DFT results

compound & system & theory & remark & kinetic energy of the atoms that stay (at the run's end, after 227 fs) [eV] & gain in potential energy (at the run's end, after 227 fs) [eV] & energy carried off by the damping that stands for the surrounding solid (at the run's end, after 227 fs) [eV] \\
\hline
β-Si$_{3}$N$_{4}$(0001), bare and reconstructed & one impact of a neutral 35 eV Ar atom, normal incidence, impact line 1.78 Å from a N atom 0.8 Å below the top and 0.46 Å from a Si atom 1.9 Å below the top, slab at 0 K & r2SCAN molecular dynamics & one trajectory, not a mean & 7.62 & 6.36 & 17.33 \\